Stillinger-Weber (force field) predicts that ZnHg3Te4 in R3m has an atomic volume of 32.2 Å³ per atom.